crystal  symmetry  system  functional  δ_IS (Ir, rel. to Ir metal) [mm/s]
ZrIr2Pd  P4/mmm  193Ir Mössbauer spectrum  DFT-r2SCAN  0.57